Calculated properties

DFT (PBEsol) gives the W impurity on the (110) surface of Mo (molybdenum) [Im-3m] (unreconstructed, with the step along [1-11], on the vicinal (5 4 -1) surface with terraces 11.5 Å wide, one W per 8.1 Å of step, with W attached to the step as an adatom) a local magnetic moment on W of 0.0 Bohr magnetons.

r2SCAN+rVV10 on rescaled PBEsol geometries predicts that the W impurity on the (111) surface of Cu (copper) [Fm-3m] (unreconstructed, with the B step (close-packed, with a triangular microfacet), on the vicinal (332) surface with terraces 11.7 Å wide, one W per 7.6 Å of step, with W attached to the step as an adatom) has a local magnetic moment on W of 2.0 Bohr magnetons.